Computed values

compound, symmetry, system, functional, remark, result
Ba2CdB2O6, -, "(100) film, around 8 angstroms thick, outermost barium swapped out for strontium", HSE06, -, ionization potential 5.7 eV
Sn3S4Se2, R3, "sheet, layer count 3", LDA, doubtful, ionization potential 6.2 eV
HfZrB4, P6/mmm, "(11-20) surface, 7.9 Å film", r2SCAN+SOC, -, mean density of states in a window of roughly ±0.2 eV centred on EF 0.381 states/eV per atom
BaSrRu2Ir2O12, C2, -, MACE-MPA-0 (machine-learned potential), -, bulk elastic modulus 82 GPa
Mg2Cd3HgS6 (magnesium cadmium mercury sulfide), Cm, -, WC, -, calculated widest DOS gap near the Fermi level EF 1.171 eV; calculated E_gap (HOMO-LUMO) 1.171 eV
Zr3Ta2Ti3Si8 (zirconium tantalum titanium silicide), Pm, "neutral Ta vacancy (VTa) (site 2 of 2), 32-atom simulation cell", HSE12s, -, mean density of states in a window of roughly ±0.4 eV centred on EF 0.327 states/eV per atom
Ba2LaZrO6 (barium lanthanum zirconium oxide), C2/m, "neutral Zr-on-Ba antisite defect (ZrBa), 30-atom supercell, referenced to the pure elements", HSE06, doubtful: it includes the strain energy of another functional's geometry, energy of formation -6.9 eV
Ge3SiC, Cm, "substitutional B impurity at the C site (BC) (next to 3 Ge and 1 Si), site fraction 1/6", GFN1-xTB (tight binding), -, mean density of states in a window of roughly ±0.4 eV centred on EF 0.105 states/eV per atom
TaVB4 (tantalum vanadium boride), P6/mmm, "(11-20)-oriented surface, d_slab = 4.6 Å", PET-OMat-S (machine-learned potential), -, surface energy 3.0 J/m^2
SrMgH4, Cmc21, "(010) surface, 13.3 Å film", HSE06, -, calculated Eg^dir 4.072 eV
BiSbSeTe2, -, sheet, r2SCAN, doubtful, conduction band minimum below the vacuum level 4.4 eV
YZnRhGe2 (yttrium zinc rhodium germanide), I-4m2, "(100)-oriented surface, d_slab = 8.0 Å", HSE12s, -, calculated band gap 0.0 eV
Ca3Pd2In3Ge, P-62m, "(10-10) surface, 19.7 Å film", r2SCAN+D3(BJ)-ATM, -, WF 3.0 eV
LaAg3Zn2, P63/mmc, "(10-10) surface, 7.9 Å film", vdW-DF-C09, "doubtful: the cells may differ in a second way, such as a distortion that only some of them made, so their differences needn't come from the stated change", mean density of states in a window of roughly ±0.2 eV centred on EF 0.444 states/eV per atom
RbKLi2Se2 (rubidium potassium lithium selenide), P4mm, -, HSE06, -, calculated widest DOS gap near the Fermi level EF 3.402 eV; calculated E_gap (HOMO-LUMO) 3.402 eV
RbICl6, R-3m, -, AM05, doubtful, average electron effective mass 0.52 m_e